Simulation summary

Q: What does r2SCAN on HSE06 geometries give for a defect pair of aluminum replacing tin and niobium replacing tin (Al_Sn–Nb_Sn) in rutile SnO₂ (space group P4₂/mnm) (charge +1, spin 1/2, about Cs symmetry, nucleus: Sn with 6 O at 2.07 to 2.08 Å, 4.61 Å from the atom with the most spin) (remark: the isotropic part lacks core polarization)?
A: The Fermi contact term of the ¹¹⁹Sn hyperfine interaction is 26.3 MHz and the A_dip(¹¹⁹Sn) (A∥ = A_iso + 2A_dip) is 0.54 MHz.